{"formula": "Hg5SSeTe3", "sg": "Cm", "case": "Cl substituting for Te (site 3 of 3), 1 in 9", "xc": "GGA-PBEsol", "remark": "doubtful: the moment doesn't fit the electron count, so bands are partly filled on this k-mesh", "total magnetic moment per cell [μ_B]": 0.507, "max. atomic spin moment m_s [μ_B]": 0.041}